DFT results

| Crystal | Case | Functional | Remark | Nuclear quadrupole coupling constant C_Q of ¹⁷O [MHz] |
|---|---|---|---|---|
| low-density a-InGaZnO₄ model with ρ = 5.53 g·cm⁻³ | O atom (bonded to 1 In, 1 Ga and 1 Zn; to 1 In, 1 Ga and 2 Zn without the defect; 2.79 Å from the defect) at an O vacancy holding one H (charge -1; as H on metal; the missing O was bonded to 2 In and 1 Ga; nearest metals In at 1.4 Å, In at 2.1 Å, Ga at 2.7 Å, Ga at 3.2 Å and Zn at 3.2 Å) | LAK on r²SCAN geometries | such values missed their lab check; a learned potential made the glass; it may ionize in a larger cell; metals trap two of the electrons, and in HSE06 such forms are almost never as stable as charge +1 | 4.82 |